Compound  Space group  System  Functional  Remark  Result
cerium hafnium oxide (CeHfO4)  C2/c, #15  neutral Ce on the Hf site, 24 atoms/cell  HSEsol  doubtful: the step to a band edge, which was taken from another method's bands, may not hold here  calculated widest gap near the Fermi level 3.686 eV; calculated gap between filled and empty levels 3.686 eV
tin sulfide (SnS2)  -  neutral S on the Sn site in a sheet, 36 atoms/cell  PBEsol+D3(BJ)  -  ionization potential 6.70 eV
Ge3Si  P6_3mc, #186  -  PBE+D3(BJ)  -  calculated smallest direct gap 0.280 eV
SnC3Si20  P3m1, #156  -  MACE-MPA-0 (machine-learned potential)  -  bulk modulus 80 GPa
RuAl2 intermetallic  I4/mmm, #139  (110) surface plane, 4.5 Å thick  PET-MAD-S 1.6 (machine-learned potential)  -  surface energy 1.94 J/m²
Ba2CaPbO  P4/mmm  -  GGA-PBEsol  -  density 6.111 g/cm³; mean distance to the nearest neighbour 2.803 Å; lattice constant a 5.476 Å; lattice constant c 4.874 Å; mean distance from Ba to its 2 nearest neighbours 2.738 Å; mean distance from Ca to its 2 nearest neighbours 2.437 Å
FeGeSi (010)  Ima2, #46  5.7 Å thick  GGA-PBEsol  -  density of states within about 0.2 eV of the Fermi level 0.587 states/eV per atom; spin polarisation near the Fermi level -2.18 %; largest spin moment on one atom 1.066 μB
cobalt nickel silicide (CoNi2Si6)  P-3m1, #164  Zn replacing Ni, 1/8 substitution  GGA-PBEsol  -  lattice constant a 3.796 Å; lattice constant c 9.387 Å; mean distance from the doped site to its 8 nearest neighbours 2.443 Å; change in volume per atom 2.323 %
In3NAs2  Imm2  (100) surface, 8.0 Å film  HSE03  -  electron affinity 4.14 eV
In5Ga3Se5S3  P1, #1  neutral Ga vacancy (site 1 of 3), 32 atoms/cell  PBE+D3(BJ)  -  mean outward shift of the defect site's first shell of neighbours -0.577 Å; largest shift of a host atom 1.216 Å
tungsten molybdenum telluride (WMoTe4)  Pmma, #51  neutral W vacancy, 24 atoms/cell  rev-vdW-DF2  -  mean outward shift of the defect site's first shell of neighbours -0.075 Å; largest shift of a host atom 0.110 Å
Ti3Co3SiGe2  P-6, #174  -  GGA-PBEsol  -  energy of formation -0.73 eV per atom
SnSiGe2  Pmm2, #25  neutral Si vacancy, 32-atom simulation cell, with respect to the elemental phases  GGA-PBE  doubtful: it includes the strain energy of another functional's geometry  defect formation energy 1.43 eV
SiGe  R-3m, #166  Sb replacing Ge, 1/14 substitution  revPBE  doubtful: it includes the strain energy of another functional's geometry  substitution energy 1.02 eV
strontium zirconium titanium oxide (Sr2ZrTiO6)  I4/m, #87  (100) surface plane, 11.2 Å thick  B3LYP  -  electron affinity 2.36 eV
BiSbI6  P312  sheet, 1 layer  r2SCAN+D3(BJ)  -  mean distance to the nearest neighbour 3.043 Å; height between the outermost atoms 3.592 Å; lattice constant a 7.538 Å
rock-salt TaC (001)  Fm-3m, #225  6.7 Å thick  revPBE  -  density of states within about 0.2 eV of the Fermi level 0.309 states/eV per atom
1T-HfSe2  P-3m1  sheet, 2 layers  GGA-PBEsol  -  electron affinity 5.16 eV
nickel silicide (NiSi)  -  (001)-oriented film, ca. 8 Å thick  GGA-PBE  -  lattice constant a 3.351 Å; lattice constant b 5.190 Å; mean distance to the nearest neighbour 2.283 Å; height between the outermost atoms 7.138 Å
Au3TaS2Te2  Cmm2  Nb substituting for Ta, under -0.8% of biaxial strain in the (010) plane (on the ordered crystal's own axes), 1 in 4  r²SCAN  doubtful: it includes the strain energy of another functional's geometry  substitution energy -0.24 eV
magnesium zinc oxide (MgZn5O6)  R3, #146  neutral Zn vacancy (site 2 of 3), 24 atoms/cell  GGA-PBE  -  mean outward shift of the defect site's first shell of neighbours 0.273 Å; largest shift of a host atom 0.356 Å
gallium aluminum indium oxide (Ga2AlInO6)  Cm, #8  -  PBEsol+D3(BJ)  doubtful: it includes the strain energy of another functional's geometry  energy of formation -2.11 eV per atom
tungsten molybdenum nitride (WMoN2)  P3m1, #156  Sb replacing W (site 2 of 2), 1/8 substitution  GGA-PBE  -  lattice constant a 5.788 Å; lattice constant c 5.795 Å; mean distance from the doped site to its 6 nearest neighbours 2.400 Å; change in volume per atom 2.942 %
RuPtGeSi  P2_1, #4  -  PET-OMat-S (machine-learned potential)  -  volume 14.4 Å³ per atom